DFT results

Compound	Symmetry	System	Theory	Remark	Result
(010)-oriented Sr<sub>3</sub>In<sub>2</sub>P<sub>4</sub> surface	Pnnm	terminated by Sr over P, from the bulk band edges	HSE	-	electron affinity 1.8 eV
zinc telluride	-	F<sub>i</sub> diffusion, charge state -1	r²SCAN	this method missed its lab check	E<sub>mig</sub> for diffusion in three dimensions 0.95 eV